Nb<sub>2</sub>ReB<sub>2</sub>(2 1 1) surface [P4/mbm, No. 127] | DFT-PBEsol | surface energy: 3.42 J m-2
scandium zirconate(21-31) surface [R3, No. 146] | DFT-r2SCAN | surface energy: 1.15 J m-2
Ta<sub>2</sub>NiAl<sub>3</sub>(10-11) surface [R-3m, No. 166], nonmagnetic calculation | DFT-r2SCAN | surface energy: 2.33 J m-2
ScGa<sub>7</sub>P<sub>8</sub>(1 0 0) surface [F-43m, No. 216] | DFT-r2SCAN | surface energy: 1.10 J m-2
Zn<sub>2</sub>BeS<sub>3</sub>(1 1 6) surface [P-4m2, No. 115] | DFT-r2SCAN | surface energy: 0.55 J m-2
Mg<sub>2</sub>ZnN<sub>2</sub>(1 0 0) surface [I4/mmm, No. 139] | DFT-r2SCAN | surface energy: 0.88 J m-2
Ag3TaS4 [I-42m], (001) surface | r2SCAN+rVV10 (remark: may be polar) | surface energy: 1.11 J m-2
Sr2ZnTaO6 [R-3], (01-12) surface | r2SCAN+D3 | surface energy: 1.05 J m-2
Mg2BeSi3P6 [I-42d], (107) surface | DFT-r2SCAN (remark: may be polar) | surface energy: 0.98 J m-2
CsXeF5 [Pnma], (112) surface | r2SCAN+rVV10 | surface energy: 0.26 J m-2
CuGaGeSiAs2P2 [P1], (11-1) surface | DFT-r2SCAN (remark: may be polar) | surface energy: 0.89 J m-2
BaSr<sub>3</sub>In<sub>5</sub>Ga<sub>3</sub>Ge<sub>15</sub>(12-32) surface [R3, No. 146] | DFT-r2SCAN | surface energy: 0.73 J m-2